Crystal & Space group & Case & Method & Remark & Result \\
\hline
amorphous Ga-Zn oxide (Ga:Zn = 1:2) & - & O atom (neighbours Zn at 1.90 Å (which has 4 O), Zn at 1.96 Å (4 O), Zn at 2.03 Å (3 O), Zn at 2.20 Å (4 O); 2.67 Å from the defect) at an O vacancy with one H 2.8 Å away (charge -1; as H on metal; the missing O was bonded to 3 Ga; the metals nearest to the vacant site are Ga at 1.5 Å, Ga at 1.6 Å, Ga at 2.5 Å, Zn at 3.3 Å and Zn at 3.7 Å) & HSE06 ΔSCF on r²SCAN geometries & not checked against measurements; a learned potential made the glass; metals trap two of the electrons, and in HSE06 such forms are almost never as stable as charge +1; without the cell's charged background, about 0.2 eV higher per unit of positive charge & O 1s core-level binding energy shift relative to the O average in the defect-free film -0.52 eV \\
H$_3$PO$_4$-facilitated splitting of the Si–N linkage of Si(NH$_2$)$_2$F-NHSiH$_3$ (a molecular model of silicon nitride) by water in aqueous media & - & 3 further explicit waters, etchant at 1 mol/L, an alternative to the lowest path found, associative path & PBE0-D3(BJ)/SMD//B3LYP-D4 & this method missed its lab check; ωB97M-V's Si-N barriers are far below those from measured etch rates & Gibbs energy of activation at 25 °C taken as the largest increase from the reactants or any preceding minimum 65.3 kJ/mol \\
Al$_2$Au & Fm$\bar{3}$m, cubic & vacancy-assisted vanadium migration, on Al's site, paired with a vacancy of Al & optB86b-vdW on r²SCAN geometries & not checked against measurements & vacancy–solute binding energy, positive for attraction 0.32 eV \\
pre-reaction adduct of the vapor-phase abstraction Sn(N(CH$_3$)$_2$)4 + OH → Sn(CH$_3$NCH$_2$)(N(CH$_3$)$_2$)3 + H$_2$O & - & doublet & r²SCAN-D4//ωB97X-D3(BJ) & not checked against measurements & enthalpy relative to the separated reactants at 298 K -191.0 kJ/mol \\
monoclinic HfO2 & P21/c & Te on O's site, charge +2, on the O site with 3 Hf at 2.04 to 2.14 Å, atom: O with 3 Hf at 2.09 to 2.26 Å and 1 Te at 2.21 Å, 2.2 Å from the defect & HSE06 ΔSCF on r²SCAN geometries & such values missed their lab check & oxygen 1s core-electron binding energy minus its value at the same site in the defect-free lattice 0.69 eV; O 1s BE shift referenced to the mean over O sites in the pristine host 0.43 eV \\
fluorine-terminated germanium (110) with one Ge-F bond per top-layer atom & - & etch step (*Ge)(*GeF)2GeF + HCl(g) → (*Ge)(*GeF)GeClF + *GeHF (HCl breaking the Ge-Ge chain bond), 1.36 nm² cell & rev-vdW-DF2//r²SCAN+rVV10 & r2SCAN+rVV10 missed its lab check on barriers & E$_{act}$ (adsorbed reactants → TS) 1.59 eV; energy of the transition state with respect to the infinitely separated reactants 1.30 eV; energy barrier for the reverse reaction 0.84 eV; ΔE‡_overall (maximum of E$_j$ − E$_i$ with state j after state i) 1.59 eV \\
β-Si$_3$N$_4$(0001) with surface densities of 6.0 nm⁻² for NH$_2$ and 6.0 nm⁻² for NH & - & band of the Si-N stretch of NH2 bonded to Hf and Si (one mode per cell) at the reacting site before the step N-Hf(NH2)(NMe2)2* + NH3 → N-Hf(NH2)2(NMe2)* + HNMe2 (earlier: Hf(NMe2)4 binds at N-H and loses NMe2 as HNMe2, then NH3 replaces the grafted group's NMe2 with NH2, releasing HNMe2), 1.5 nm² cell & DFT-PBEsol & - & d$_{avg}$ of the bonds involved in the stretching mode 1.765 Å \\
reaction TiCpCl3* → TiCpCl2* + Cl* on Al-terminated γ-TiAl(110) precovered with 7.3 CH3 per nm² & - & 1.37 nm² cell & RPBE//rev-vdW-DF2 & the surface itself rearranges; counts from the reactant's rearranged layer; the clean surface's value is doubtful & transition-state destabilisation relative to the clean surface, both energies referenced to the gas (positive = less stable) 2.04 eV \\
Ni2Si & Pnma & interstitial Ni & r²SCAN + transition-state theory with r²SCAN vibrations & this method missed its lab check on diffusion in compounds; the path runs obliquely to this direction & log10 of the defect diffusion coefficient along the a axis in cm²/s at 300 °C -4.8 \\
Al$_3$Ni$_2$ & P$\bar{3}$m1, trigonal & Cr at the Ni position & optB86b-vdW on r²SCAN geometries & not checked against measurements & defect formation energy of dissolved Cr, chemical potentials fixed by bulk Cr and bulk Ni 2.59 eV \\
an extra Ar atom in amorphous Ru50Ta50 & - & mean over cells, most stable site half filled in equilibrium with ideal Ar gas & DFT-r2SCAN & not checked against measurements; a site's energy may be too low, if the glass itself settled; a most stable site has a host atom moved to another place, and a lower one may have been missed; a learned potential made the glass & lg(p$_{gas}$/bar) at 25 °C 113.7; lg(p$_{gas}$/bar) at 100 °C 92.2; lg(p$_{gas}$/bar) at 400 °C 54.0 \\
amorphous In-Ga-Zn-O (In:Ga:Zn = 1:2:1) & - & Zn atom (bonded to 4 O; 3.83 Å from the defect) at interstitial H (charge -1; as H on metal; nearest metals Ga at 1.7 Å, In at 2.1 Å, Zn at 3.5 Å, Ga at 3.6 Å and Ga at 3.8 Å) & HSE06 on r²SCAN geometries & such values missed their lab check; a learned potential made the glass; usually not the lowest form at this charge; includes a lasting rearrangement of the glass & C_Q (e²qQ/h) of ⁶⁷Zn 27.4 MHz \\